Simulation summary

We ran r2SCAN+rVV10 on monoclinic C₈H₄Br₆ (space group C2/c) and found that its mean electron mass is 3.00 m_e.
When high-temperature trithallium lead pentabromide is calculated with r2SCAN shifted to the HSE06 gap with spin–orbit coupling, the onset of direct absorption at 1 per μm is 2.99 eV, the theoretical onset above band gap is 0.11 eV, the onset of direct absorption at 10 per μm is 3.28 eV, the direct absorption at 589 nm is 0.00 per μm and the efficiency of an ideal solar cell 0.5 μm thick by direct absorption is 4.8 %.
When Zr2V3Ge4 (space group Pnma) is calculated with DFT-r2SCAN (remark: metallic, and in good metals electrons carry most of the heat), the bulk over shear modulus is 1.37, the longitudinal sound speed is 6.08 km/s, the transverse sound speed is 3.69 km/s, the mean sound speed is 4.08 km/s, the Debye temperature is 483 K and the minimum lattice thermal conductivity is 1.2 W/(m K).
We ran DFT-r2SCAN on monoclinic Ir1 La8 Pd2 Ru1 (space group P2/m) and found that its states at Fermi level with spin-orbit coupling is 0.83 per eV per atom.
When orthorhombic Ca5 O14 Te3 (space group Cmce) is calculated with r2SCAN shifted to the HSE06 gap, the refractive index at long wavelengths is 1.85, the electronic permittivity is 3.43, the refractive index at 589 nm is 1.88, the birefringence at long wavelengths is 0.006, the birefringence at 589 nm is 0.004 and the Abbe number is 40.
We ran r2SCAN+U+rVV10 on orthorhombic Br2 Fe1 O2 Sc1 (space group Pmm2) and found that its hole density of states mass is 6.7 m_e, its effective density of valence states at 300 K is 4.4e+20 per cm³ and its distance to the next valence band of its spin is 0.00 eV.
We ran DFT-r2SCAN on tetragonal Ni4 Pt5 Zn1 (space group P4/mmm) and found that its plasma frequency is 6.10 eV, its rms Fermi velocity is 4.92 ×10⁵ m/s, its resistivity times mean free path is 8.26 ×10⁻¹⁶ Ω m², its lowest plasma frequency is 5.17 eV, its highest plasma frequency is 6.51 eV and its resistivity times mean free path along best axis is 6.81 ×10⁻¹⁶ Ω m².
When monoclinic Au8 Bi1 Sr2 (space group C2/m) is calculated with DFT-r2SCAN, the permittivity at 633 nm (ε1) is -9.2 and the permittivity at 633 nm (ε2) is 17.